CsLiZnTe2 (space group I-4m2, #119); PET-OMat-S (machine-learned potential); bulk modulus 18 GPa
ordered ZnS0.25Se0.5Te0.25 (space group Cm, #8); SevenNet-0 (machine-learned potential); bulk modulus 56 GPa
GaAlIn2SbAs3 (space group Pmm2); PET-OMAD-S (machine-learned potential); bulk modulus 55 GPa
TaVSi2P2 (space group P4mm, #99); PET-OMat-S (machine-learned potential); bulk modulus 171 GPa
SrAg2GaAl (space group Imm2, #44); PET-OMAD-S (machine-learned potential) (remark: doubtful: it relaxed to a cell whose proportions differ from the given one's by over 8%); bulk modulus 60 GPa
Sc2Pt4ZnCd (space group Cmmm); MACE-MPA-0 (machine-learned potential); bulk modulus 156 GPa
ScPt2In (space group Fm-3m, #225); GGA-PBEsol; bulk modulus 161 GPa
Sc3CuO6 (space group P-1, #2); SevenNet-l3i5+D3(BJ) (machine-learned potential); bulk modulus 169 GPa